First-principles data

Calculations on a Sr–Hf defect pair (Sr_La–Hf_Al) in rhombohedral perovskite LAO (charge 0) with r²SCAN (remark: such values missed their lab check) yield an initial-state O 1s core-level binding energy shift relative to the pristine crystal, averaged over 2 atoms at 3.3 Å from the defect center (lower value of 2 inequivalent site types at that distance) of -0.14 eV, an initial-state ΔE_B(O 1s) w.r.t. perfect crystal (one atom at r = 3.3 Å from defect center, higher-valued of 2 site types at this r) of 0.36 eV, an initial-state shift in O 1s core-electron binding energy (ΔCEBE) from its perfect-crystal value, for a single atom 3.4 Å from the defect center of 0.35 eV, an initial-state shift in O 1s core-electron binding energy (ΔCEBE) from its perfect-crystal value, for a single atom 4.0 Å from the defect center of -0.15 eV, an initial-state shift in O 1s core-electron binding energy (ΔCEBE) from its perfect-crystal value, for a single atom 4.1 Å from the defect center of -0.07 eV and an initial-state shift in O 1s core-electron binding energy (ΔCEBE) from its perfect-crystal value, for a single atom 4.2 Å from the defect center of -0.03 eV.
Calculations on an O–Nb defect pair (O_i–Nb_Zr) in m-zirconium dioxide (charge -1) with r²SCAN (remark: such values missed their lab check) yield an initial-state shift in O 1s core-electron binding energy (ΔCEBE) from its perfect-crystal value, for a single atom 1.0 Å from the defect center of -0.50 eV, an initial-state shift in O 1s core-electron binding energy (ΔCEBE) from its perfect-crystal value, for a single atom 1.9 Å from the defect center of -0.05 eV, an initial-state shift in O 1s core-electron binding energy (ΔCEBE) from its perfect-crystal value, for a single atom 2.0 Å from the defect center of -0.02 eV, an initial-state shift in O 1s core-electron binding energy (ΔCEBE) from its perfect-crystal value, for a single atom 2.1 Å from the defect center of -0.22 eV, an initial-state shift in O 1s core-electron binding energy (ΔCEBE) from its perfect-crystal value, for a single atom 2.4 Å from the defect center of 0.00 eV and an initial-state shift in O 1s core-electron binding energy (ΔCEBE) from its perfect-crystal value, for a single atom 2.5 Å from the defect center of 0.26 eV.
Calculations on a Ga–In defect pair (Ga_i–In_Ga) in beta-gallium(III) oxide in C2/m (charge +3, on the Ga site with 4 O at 1.84 to 1.87 Å and the Ga site with 6 O at 1.94 to 2.07 Å) with r²SCAN (remark: such values missed their lab check) yield an initial-state ΔE_B(O 1s) w.r.t. perfect crystal (one atom at r = 3.0 Å from defect center, higher-valued of 2 site types at this r) of 2.18 eV, an initial-state O 1s core-level binding-energy shift relative to the perfect crystal (single atom 3.1 Å from the defect center, lower value of the 2 inequivalent sites at that distance) of 0.79 eV, an initial-state ΔE_B(O 1s) w.r.t. perfect crystal (one atom at r = 3.1 Å from defect center, higher-valued of 2 site types at this r) of 1.46 eV, an initial-state shift in O 1s core-electron binding energy (ΔCEBE) from its perfect-crystal value, for a single atom 3.7 Å from the defect center of 1.53 eV, an initial-state shift in O 1s core-electron binding energy (ΔCEBE) from its perfect-crystal value, for a single atom 4.1 Å from the defect center of 1.11 eV and an initial-state shift in O 1s core-electron binding energy (ΔCEBE) from its perfect-crystal value, for a single atom 4.4 Å from the defect center of 0.73 eV.
With r²SCAN, we obtain for a H–vacancy defect pair (H_i–V_O) in tetragonal STO (charge +1, on the O site with 2 Ti at 1.96 Å and 4 Sr at 2.67 to 2.85 Å) (remark: such values missed their lab check; the H fills the vacancy) an initial-state O 1s core-level shift (CLS) in binding energy vs. pristine bulk, mean over 8 atoms 2.7 Å from the defect centre of 0.06 eV, an initial-state shift in O 1s core-electron binding energy (ΔCEBE) from its perfect-crystal value, for a single atom 3.8 Å from the defect center of -0.01 eV, an initial-state O 1s core-level shift (CLS) in binding energy vs. pristine bulk, mean over 2 atoms 3.9 Å from the defect centre of 0.33 eV and an initial-state O 1s core-level shift (CLS) in binding energy vs. pristine bulk, mean over 2 atoms 5.5 Å from the defect centre of 0.12 eV.
With r²SCAN, we obtain for a La–La defect pair (La_Zr–La_Hf) in ordered Hf0.5Zr0.5O2 in Pc (polar orthorhombic phase, Hf and Zr in alternate (001) planes, charge 0) (remark: such values missed their lab check) an initial-state shift in O 1s core-electron binding energy (ΔCEBE) from its perfect-crystal value, for a single atom 4.5 Å from the defect center of 0.07 eV and an initial-state shift in O 1s core-electron binding energy (ΔCEBE) from its perfect-crystal value, for a single atom 5.1 Å from the defect center of 3.13 eV.
With r²SCAN, we obtain for an Ag substitutional on Hf (Ag_Hf) in m-hafnia (charge +1) (remark: such values missed their lab check) an initial-state O 1s core-level binding-energy shift relative to the perfect crystal (single atom 2.0 Å from the defect center, lower value of the 2 inequivalent sites at that distance) of 1.48 eV, an initial-state ΔE_B(O 1s) w.r.t. perfect crystal (one atom at r = 2.0 Å from defect center, higher-valued of 2 site types at this r) of 1.71 eV, an initial-state O 1s core-level binding-energy shift relative to the perfect crystal (single atom 2.1 Å from the defect center, lower value of the 2 inequivalent sites at that distance) of 0.93 eV, an oxygen 1s initial-state chemical shift in binding energy, referenced to the perfect lattice and averaged over the 2 atoms in the higher-valued of 2 distinct sets lying 2.1 Å from the centre of the defect of 1.15 eV, an initial-state shift in O 1s core-electron binding energy (ΔCEBE) from its perfect-crystal value, for a single atom 2.2 Å from the defect center of 0.81 eV and an initial-state shift in O 1s core-electron binding energy (ΔCEBE) from its perfect-crystal value, for a single atom 2.8 Å from the defect center of -0.45 eV.
With r²SCAN, we obtain for an Y–P defect pair (Y_Ge–P_Ge) in α-quartz germania (charge 0) (remark: such values missed their lab check) an initial-state shift in O 1s core-electron binding energy (ΔCEBE) from its perfect-crystal value, for a single atom 0.8 Å from the defect center of -0.44 eV, an initial-state shift in O 1s core-electron binding energy (ΔCEBE) from its perfect-crystal value, for a single atom 2.1 Å from the defect center of 0.84 eV, an initial-state O 1s core-level binding-energy shift relative to the perfect crystal (single atom 2.7 Å from the defect center, lower value of the 2 inequivalent sites at that distance) of -1.45 eV, an initial-state ΔE_B(O 1s) w.r.t. perfect crystal (one atom at r = 2.7 Å from defect center, higher-valued of 2 site types at this r) of 0.94 eV, an initial-state shift in O 1s core-electron binding energy (ΔCEBE) from its perfect-crystal value, for a single atom 2.8 Å from the defect center of 0.39 eV and an initial-state shift in O 1s core-electron binding energy (ΔCEBE) from its perfect-crystal value, for a single atom 2.9 Å from the defect center of -1.54 eV.
Calculations on an Y–Ga defect pair (Y_Al–Ga_Al) in α-aluminum oxide in R-3c (charge -2) with r²SCAN (remark: such values missed their lab check) yield an initial-state O 1s core-level shift (CLS) in binding energy vs. pristine bulk, mean over 3 atoms 2.0 Å from the defect centre of -2.43 eV, an initial-state O 1s core-level shift (CLS) in binding energy vs. pristine bulk, mean over 3 atoms 2.7 Å from the defect centre of -1.09 eV and an initial-state O 1s core-level shift (CLS) in binding energy vs. pristine bulk, mean over 3 atoms 3.1 Å from the defect centre of -1.34 eV.
With r²SCAN, we obtain for a Li–Ge defect pair (Li_i–Ge_Si) in low quartz (silicon dioxide) (charge +1) (remark: such values missed their lab check) an initial-state shift in O 1s core-electron binding energy (ΔCEBE) from its perfect-crystal value, for a single atom 3.0 Å from the defect center of 1.51 eV, an initial-state shift in O 1s core-electron binding energy (ΔCEBE) from its perfect-crystal value, for a single atom 3.1 Å from the defect center of 1.05 eV, an initial-state shift in O 1s core-electron binding energy (ΔCEBE) from its perfect-crystal value, for a single atom 3.2 Å from the defect center of 0.92 eV, an initial-state shift in Si 2p core-electron binding energy (ΔCEBE) from its perfect-crystal value, for a single atom 3.4 Å from the defect center of 1.04 eV, an initial-state shift in O 1s core-electron binding energy (ΔCEBE) from its perfect-crystal value, for a single atom 3.4 Å from the defect center of 0.93 eV and an initial-state shift in Si 2p core-electron binding energy (ΔCEBE) from its perfect-crystal value, for a single atom 3.6 Å from the defect center of 1.25 eV.